First-principles data

Crystal & Space group & Functional & Shear modulus [GPa] & Young's modulus [GPa] \\
\hline
Au2TiTe6 & P-3m1 & r2SCAN+D4 & 18 & 46 \\